{"formula": "Al5RhNi4", "sg": "P4/mmm, no. 123", "xc": "r2SCAN", "DOS within ~0.4 eV of E_F [states/eV per atom]": 0.402}
{"formula": "Ga4B2As5Sb", "sg": "P3m1, no. 156", "xc": "PBEsol", "bulk modulus K [GPa]": 78}
{"formula": "Pt3VS2Se6", "sg": "Pm, no. 6", "case": "freestanding sheet, 2L", "xc": "HSE12s", "IP [eV]": 5.7}
{"formula": "PtSc6Se5", "sg": "C2/m, no. 12", "xc": "r2SCAN", "DOS within ~0.4 eV of E_F [states/eV per atom]": 0.440}
{"formula": "ZnPt7Si2", "sg": "I4/mmm, no. 139", "xc": "MACE-MPA-0 (machine-learned potential)", "formation energy per atom [eV atom⁻¹]": -0.6}
{"formula": "ZrHfAs2S2", "sg": "Imm2, no. 44", "case": "(100) surface, thickness t = 3.6 Å", "xc": "optB88-vdW", "conduction band minimum below the vacuum level [eV]": 4.1}
{"formula": "AlGa3P2Sb2", "sg": "Pm, no. 6", "xc": "HSE06", "calculated largest E_g near the Fermi energy [eV]": 0.565, "calculated energy gap between occupied and unoccupied states [eV]": 0.565}
{"formula": "VTlF2", "sg": "R-3m", "case": "(11-20) surface, 6.5 Å film", "xc": "PBEsol", "work function Φ [eV]": 3.3}